## β-Si$_3$N$_4$, complex formed by P replacing Si and Ti replacing Si
r2SCAN results
remark: some electrons of P_Si–Ti_Si(-3) may be the host's own
(-3/-2) triple acceptor level above the valence band: 4.57 eV

## BaSi2O5 in C2/c, Al on Si's site, site 8f at 0.24 0.38 0.18
HSE06 results
(-1/0) acceptor level above the valence band: 1.65 eV
(-1/0) acceptor level below the conduction band: 4.93 eV

## monoclinic Rb$_2$SbB$_3$O$_8$ in P2$_1$/c, Si replacing Sb
r²SCAN with HSE06 band edges results
remark: further charges may be stable
emission FWHM at 300 K for electron capture in charge state 0: 0.86 eV

## cubic Lu$_2$O$_3$ in Ia$\bar{3}$, O vacancy
r²SCAN with HSE06 band edges results
(+1/+2) double donor level above the valence band: 2.79 eV
(+1/+2) double donor level below the conduction band: 2.56 eV
(0/+1) donor level above the valence band: 3.86 eV
(0/+1) donor level below the conduction band: 1.49 eV
(-1/0) acceptor level above the valence band: 5.29 eV
(-1/0) acceptor level below the conduction band: 0.07 eV

## monoclinic Nb$_{13}$CuO$_{33}$ in C2/m, H interstitial
DD-RSH-CAM results
remark: By its imaginary polar vibration the perfect crystal would distort at 0 K, and these numbers are for the undistorted form
(0/+1) donor level above the valence band: 3.02 eV
(0/+1) donor level below the conduction band: 0.00 eV

## corundum Al$_2$O$_3$, migration of the Ni interstitial, net charge 0
CCSD(T) embedded in RPA+ results
remark: this method missed its lab check
ΔE$_m$ for three-dimensional migration: 1.63 eV

## monoclinic HfO$_2$, migration of the Br interstitial, singly positive
RPA+ on HSE06's orbitals results
remark: this method missed its lab check
energy barrier for diffusion within the (1 0 0) plane: 1.78 eV

## cubic Cr$_3$Ge in Pm$\bar{3}$n, (100) face, outermost layer half a plane of Cr, subsurface Cr$_2$Ge
r2SCAN results
surface relaxation Δz of the outer Cr atoms (relative to the slab center, outward positive): 0.16 Å

## wadeite (ZrK$_2$Si$_3$O$_9$), Zr-on-Si antisite, growth conditions giving the lowest defect formation energy
r²SCAN with HSE06 band edges results
remark: further charges may be stable
defect formation energy E^f for a mid-gap Fermi level: 2.09 eV

## monoclinic SrHfAs$_2$O$_8$ in C2/m, (101) face, outermost layer 2 O, subsurface 2 O and As, from the bulk band edges
r2SCAN results
conduction band minimum below the vacuum level: 3.2 eV

## B2 YIr in Pm-3m, (111) surface, ending in half a plane of Ir over Y
r2SCAN results
surface formation energy: 1.6 J/m^2

## GeSeS in Fdd2, random alloy
r²SCAN+rVV10 results
mean Ge–Se NN distance: 2.36 Å
mean Ge–S NN distance: 2.23 Å

## InSb, Zr replacing In
r²SCAN+rVV10 with HSE06 band edges results
remark: further charges may be stable
(0/+1) donor level above the valence band: 0.36 eV
(0/+1) donor level below the conduction band: 0.00 eV

## orthorhombic CdErCsTe$_3$ in Cmcm, F replacing Te, 8f site, fractional coordinates 0, 0.38, 0.54
r²SCAN+rVV10 with HSE06 band edges results
remark: further charges may be stable
E$_{ZPL}$ (hole capture, initial charge -1): 1.24 eV
Franck-Condon shift d$_{FC}$ for capture of a hole by a center of charge -1: 0.72 eV
average vibrational quantum for hole capture by a center of charge -1: 15 meV
Huang–Rhys factor (lower bound) for hole capture in the -1 charge state: 47.4
classical NMP hole-capture barrier (initial charge state -1): 0.09 eV
luminescence band maximum for radiative capture of a hole by the defect with charge -1: 0.51 eV

## rhombohedral AlCdSbS in R3m, C replacing Sb
r²SCAN+rVV10 with HSE06 band edges results
(-1/0) acceptor level above the valence band: 0.05 eV
(-1/0) acceptor level below the conduction band: 0.99 eV

## BaMgAsF in P4/nmm, Ba on Mg's site
r²SCAN with HSE06 band edges results
unpaired electron number in the q = +1 state: 1
unpaired electron number in the q = 0 state: 0.00